Simulation summary

1. GaP, Pt(Ga), total spin moment of 1 μB in the 0 charge state and 0 μB in the -1 charge state: HISS (remark: the spin is unsure; this method missed its lab check) acceptor ionization energy (0/−) 1.06 eV, charge-state transition level (0/−) under the CBM 1.49 eV
2. the gas-phase abstraction WO2Cl2 + GeH3 → WO2Cl + GeH3Cl: CCSD(T)//ωB97X-D3(BJ) (remark: the same calculation in ωB97M-V missed its lab check on transition metals' reaction enthalpies; strong spin-orbit coupling is left out) Δ_rH(298 K) 36.1 kJ mol⁻¹
3. amorphous In-Ga-Zn oxide (In:Ga:Zn = 2:3:1), H atom (neighbours Ga at 1.53 Å (which has 3 O); nearest O at 2.33 and 2.36 Å) at an O vacancy holding one H (charge 0; as H on metal; the missing O was bonded to 2 In and 2 Ga; nearest metals Ga at 2.0 Å, In at 2.1 Å, Ga at 2.2 Å, In at 2.2 Å and Zn at 3.4 Å): HSE06 on r2SCAN geometries (remark: a learned potential made the glass; it may ionize in a larger cell; this form is never the stable one in HSE06) atomic s spin population ρ_s in the PAW sphere 0.015 electrons
4. amorphous Ga-Zn oxide (Ga:Zn = 2:1), Ga atom (bonded to 6 O; to 4 O without the defect; 3.06 Å from the defect) at interstitial H (charge -1; as a hydroxyl; nearest metals Ga at 2.2 Å, Ga at 2.2 Å, Zn at 2.4 Å, Ga at 2.9 Å and Ga at 3.1 Å): r2SCAN (remark: not checked against measurements; a learned potential made the glass; metals trap two of the electrons; without the cell's charged background, about 0.2 eV higher per unit of positive charge; with the core hole its sign may differ) initial-state gallium 1s core-electron binding energy minus its mean value in the film without defects -0.07 eV, ΔE_B(Ga 1s, initial state) with respect to the same site in the defect-free cell -0.64 eV
5. Si₀.₇₅Ge₀.₂₅(001) channel strained to Si with HfO₂/SiO₂ as gate dielectric, Ge atom (bonded to 2 Si at 2.33 to 2.38 Å, 1 Al at 2.38 Å and 1 Ge at 2.42 Å; bonded to the added Al; 1.8 Å into the Si0.75Ge0.25 from the Si0.75Ge0.25/SiO2 interface at the channel's lower face) at a Si dangling bond (backed by two Ge and one O) with Al in place of the Si (charge 0; 0.7 Å into the Si0.75Ge0.25 from the Si0.75Ge0.25/SiO2 interface at the channel's lower face) in a stack: HSE06 ΔSCF (remark: atoms' shifts narrowly missed their lab check; one small model of the interface; the alloy is an ordered stand-in) Ge 2p core-level shift relative to the same atom in the defect-free structure -0.19 eV
6. tetragonal ZrSiO₄ in I4₁/amd, Hᵢ-V(O) associate, charge -2, spin 1/2, about C1 symmetry, nucleus: O with 1 Si at 1.62 Å and 2 Zr at 2.19 to 2.21 Å, 3.71 Å from the atom with the most spin: r2SCAN on HSE06 geometries ¹⁷O quadrupolar coupling constant C_Q -2.62 MHz, spin-up minus spin-down electron count in the atom's Voronoi cell 0.037 electrons
7. Ge(100)-p(2×2) (clean, buckled dimers), band of the umbrella of CH3 bonded to Si (3 modes per cell) at the reacting site after the step SiMe3(NMe2) → SiMe3* + NMe2*, cell covering 1.3 square nanometres: r2SCAN+rVV10 (remark: the product may have lower forms) lowest harmonic frequency in the band 1246 cm-1, upper end of the band's harmonic frequency range 1269 cm-1
8. rhombohedral GaInZnO₄ in R3m, As(In), ordered structure, +2 charge state: PBEsol (partly with r2SCAN force constants) + T-matrix (remark: not checked against measurements; the defect's scattering is probably a little low; a charged defect's resonance can depend on the cell's size; the real, disordered material conducts heat much less well) frequency of the lowest phonon-scattering resonance, sharp or broad, determined from scattering phase shifts 2.4 THz
9. Ga_As near the Al₂O₃/cation-terminated In₀.₅Ga₀.₅As(001) interface, 2.6 Å into the In0.5Ga0.5As from interface 1, the upper cation-terminated (001) face of In0.5Ga0.5As against Al2O3, at a site bonded to 2 Ga + 2 In, Fermi level at the VBM of In0.5Ga0.5As, against α-Ga and grey As: HISS (remark: one site in one model; includes a wider rearrangement of the stack; not converged with the cell's size; its depth differs with its charge; a hybrid's energy for a metal is a doubtful reference; not checked against measurements) defect formation energy E_f for q = +2 0.56 eV, defect formation energy E_f for q = +1 1.34 eV
10. Mo(110) with one threefold-site O atom per two top-layer Mo atoms (2×1 periodicity), C atom (in C11H19O2; bonded to O and 2 C; one of 2 alike) of reacted 2,2,6,6-tetramethyl-3,5-heptanedione (enol) (split into C11H19O2 (on Mo) and H (on O)), surface coverage 0.55 nm⁻²: r2SCAN ΔSCF on r2SCAN+rVV10 geometries (remark: its lab check passed, but had no case like this; other products may be lower) C 1s core-level binding energy (CLBE, Fermi-level reference, aligned to one measured peak) 285.53 eV
11. bare Cu(111), C atom (in a molecule with no bond to the surface; bonded to 3 H and C) of intact adsorbed Si(nPr)Cl3, coverage 1.14 per nm²: r2SCAN ΔSCF on r2SCAN+rVV10 geometries (remark: its lab check passed, but had no case like this; at best metastable, as a reacted form is lower) C 1s core-level binding energy (CLBE, Fermi-level reference, aligned to one measured peak) 284.51 eV
12. hexagonal AlN in P6₃mc, N-site H at an a+c mixed threading dislocation (TMD), slip vector 1/3⟨11-23⟩, slip plane (11̄00), line sense [0001], minimum-energy core found, single defect in a cell 10.0 Å long along the line: r2SCAN shortest interatomic distance from H in the bulk crystal (charge state +2) 2.02 angstrom, Lowdin charge of H, bulk defect in charge state +2 -0.23 e